With BEEF-vdW, we obtain for the (110) facet of Ga3Ti2 (P4/m) (slab thickness = 13.2 Å) (remark: doubtful: it includes the strain energy of another functional's geometry) a surface energy γ of 1.92 J/m^2.

Calculations on the (110) facet of CuPt5 (C2/m) (slab thickness = 5.3 Å) with WC yield a computed bandgap energy of 0.00 eV.

Calculations on the (101) facet of CaNi4Sn2 (I4/mcm) (slab thickness = 13.6 Å) with DFT (r2SCAN) yield a WF of 3.94 eV.

With PET-OMat-S (machine-learned potential), we obtain for C at the N position (next to 5 Ta) in MoN6Ta5 (P31m) (substitution level 1/18) an energy of substitution of 1.61 eV.

Calculations on a neutral Ga-on-In antisite (site 3 of 3) in ordered In0.625Ga0.375As (P3m1) (pure-element reservoirs, 32-atom supercell) with DFT (r2SCAN) yield a formation energy E_f of -0.06 eV.

With SevenNet-l3i5 (machine-learned potential), we obtain for Mg at the Cd position (next to 4 S) in ordered Cd0.25Zn0.75S0.75Se0.25 (P3m1) (substitution level 1/8) an energy of substitution of -1.63 eV.

With DFT-PBEsol, we obtain for the (110) facet of Ni4Pd (I4/m) (slab thickness = 4.0 Å) a near-Fermi-level density of states (DOS, window half-width ≈ 0.2 eV) of 1.967 states/eV per atom, a spin polarization near EF of -79.66 % and a maximum site-projected spin moment of 0.867 μB.

With HSEsol, we obtain for Al3Co (P63/mmc) a near-Fermi-level density of states (DOS, window half-width ≈ 0.4 eV) of 0.159 states/eV per atom.

With DFT (r2SCAN), we obtain for the neutral O vacancy in AsF5ORb2 (I4mm) (periodic cell with 36 atoms) a mean radial displacement of the defect's first coordination shell (positive outward) of -0.221 Å and a maximum atomic displacement in the host lattice of 0.226 Å.

Calculations on Co2Mo2Ru3 (P3m1) with hybrid DFT (HSE06) (remark: doubtful) yield an enthalpy of formation of 0.12 eV atom⁻¹.

Calculations on MoSe2Te2V (Pm) with DFT (LDA) yield a near-Fermi-level density of states (DOS, window half-width ≈ 0.4 eV) of 0.676 states/eV per atom and a maximum site-projected spin moment of 0.012 μB.

Calculations on Cu2Rh2Zn3 (R-3m) with hybrid DFT (HSE06) yield a computed bandgap energy of 0.00 eV.

With HSE12s, we obtain for the (100) facet of SiTi2 (I4/mcm) (slab thickness = 12.2 Å) a near-Fermi-level density of states (DOS, window half-width ≈ 0.2 eV) of 0.529 states/eV per atom.

Calculations on the (100) facet of actinium oxybromide (P4/nmm) (slab thickness = 6.4 Å) with r²SCAN+D3(BJ)-ATM yield an electron affinity (EA) of 1.35 eV.

With DFT (r2SCAN), we obtain for B4PbS12SnSr2 (P-1) (remark: doubtful: it includes the strain energy of another functional's geometry) an enthalpy of formation of -0.81 eV atom⁻¹.

Calculations on GaAl3N2P2 (P3m1) with HISS yield a computed lowest direct band-gap energy E_dir of 0.471 eV and a directional harmonic mean hole mass ⟨1/mh*⟩⁻¹ of 0.405 m_0.

Calculations on Ag3Ca2Sc (P4/mmm) with DFT-PBEsol yield a near-Fermi-level density of states (DOS, window half-width ≈ 0.4 eV) of 0.729 states/eV per atom.

With DFT (r2SCAN), we obtain for the neutral Co vacancy in Co2Nb2Rh (P4/mbm) (pure-element reservoirs, 30-atom supercell) a formation energy E_f of 0.57 eV.

Calculations on RhZnBi4 (P4/mmm) with hybrid DFT (HSE06) yield a computed bandgap energy of 0.00 eV.

Calculations on a sheet of FeWO4Cl (P4/nmm) (1 layer) with r²SCAN+rVV10 (remark: not the ground state) yield an effective mass of electrons of 1.34 m_0.

Calculations on the neutral As vacancy (site 2 of 4) in Al5As4InP2 (Pm) (pure-element reservoirs, 24-atom supercell) with SevenNet-l3i5 (machine-learned potential) yield a formation energy E_f of 2.19 eV.

With hybrid DFT (HSE06), we obtain for the (100) facet of Ga2VZn (I-4m2) (slab thickness = 9.1 Å) a computed bandgap energy of 0.00 eV.

With DFT (r2SCAN), we obtain for the (010) facet of CsH2N (P21/m) (slab thickness = 10.4 Å) an electron affinity (EA) of 0.79 eV.

Calculations on Pb4MgS5 (I4) with DFT (r2SCAN) yield a directional harmonic mean hole mass ⟨1/mh*⟩⁻¹ of 0.340 m_0.